Calculated properties

K2PdBr6 in R-3
functional: BEEF-vdW
remark: doubtful: the cell is unstable against strain in DFT
elastic stiffness c11: 15.63 GPa
elastic stiffness c12: 10.80 GPa
elastic stiffness c13: 8.94 GPa
elastic stiffness c33: 18.16 GPa
elastic stiffness c44: 3.92 GPa

Pb₂NbIrO₆ in Fm-3m, #225, same cell size and shape as Ba₂NbIrO₆
functional: DFT-PBEsol
elastic stiffness c11: 293.6 GPa
elastic stiffness c12: 111.8 GPa

PbGe3 in P3m1
functional: PET-OMAD-S (machine-learned potential)
elastic stiffness c11: 77.62 GPa
elastic stiffness c12: 31.32 GPa
elastic stiffness c13: 37.16 GPa
elastic stiffness c33: 83.17 GPa
elastic stiffness c44: -4.55 GPa

HfTaV₂Ge₂ in P4mm, #99
functional: PET-OMAD-S (machine-learned potential)
elastic stiffness c11: 200.2 GPa
elastic stiffness c12: 201.4 GPa
elastic stiffness c13: 101.9 GPa
elastic stiffness c33: 329.6 GPa
elastic stiffness c44: 83.58 GPa

Pd2Te in P63/mmc
functional: SevenNet-l3i5 (machine-learned potential)
elastic stiffness c11: 106.5 GPa
elastic stiffness c12: 112.8 GPa
elastic stiffness c13: 82.01 GPa
elastic stiffness c33: 93.28 GPa
elastic stiffness c44: 41.54 GPa

TaIrCuIn in F-43m, #216
functional: optPBE-vdW
elastic stiffness c11: 183.5 GPa
elastic stiffness c12: 185.1 GPa
elastic stiffness c44: 80.43 GPa

MgCu₂HfTe₄ in I-42m, #121
functional: WC
elastic stiffness c11: 64.52 GPa
elastic stiffness c12: 50.38 GPa
elastic stiffness c13: 47.62 GPa
elastic stiffness c33: 68.70 GPa

In2B3P2Sb3 in R3m
functional: PET-MAD-S 1.6 (machine-learned potential)
elastic stiffness c11: 118.0 GPa
elastic stiffness c12: 40.32 GPa
elastic stiffness c13: 21.55 GPa
elastic stiffness c33: 54.58 GPa
elastic stiffness c44: -6.56 GPa

NbAu₆Zn in P4/mmm, #123
functional: SevenNet-l3i5 (machine-learned potential)
elastic stiffness c11: 116.3 GPa
elastic stiffness c12: 128.1 GPa
elastic stiffness c13: 122.4 GPa
elastic stiffness c33: 206.5 GPa
elastic stiffness c44: 22.86 GPa

SrK₆F₈ in R-3, #148
functional: PET-MAD-S 1.6 (machine-learned potential)
elastic stiffness c11: 59.21 GPa
elastic stiffness c12: 32.40 GPa
elastic stiffness c13: 21.70 GPa
elastic stiffness c33: 28.20 GPa
elastic stiffness c44: 7.74 GPa

Cu4GeSb3 in Pm-3m
functional: PET-OMAD-S (machine-learned potential)
elastic stiffness c11: 176.2 GPa
elastic stiffness c12: 52.40 GPa
elastic stiffness c44: -3.92 GPa

Cr₃In in Pm-3n, #223
functional: DFT-r2SCAN
remark: doubtful: the cell is unstable against strain in DFT
elastic stiffness c11: -128.9 GPa
elastic stiffness c12: 376.0 GPa
elastic stiffness c44: 54.37 GPa

CaTeSe₂ in P4mm, #99
functional: BEEF-vdW
elastic stiffness c11: 92.78 GPa
elastic stiffness c12: 54.10 GPa
elastic stiffness c13: 1.07 GPa
elastic stiffness c33: 65.36 GPa
elastic stiffness c44: -10.66 GPa

SnNBr in R-3m, #166
functional: r²SCAN+D3(BJ)
remark: doubtful: the cell is unstable against strain in DFT
elastic stiffness c11: 93.83 GPa
elastic stiffness c12: 116.8 GPa
elastic stiffness c13: 16.68 GPa
elastic stiffness c33: 52.45 GPa
elastic stiffness c44: 5.40 GPa

MoF₆ in Im-3m, #229, P = 6 GPa
functional: rev-vdW-DF2
elastic stiffness c11: 146.7 GPa
elastic stiffness c12: 10.26 GPa
elastic stiffness c44: -11.76 GPa

Ni in Pm-3n, #223
functional: EAM (force field)
remark: doubtful: the cell is unstable against strain in DFT
elastic stiffness c11: 382.0 GPa
elastic stiffness c12: 69.60 GPa
elastic stiffness c44: -1.34 GPa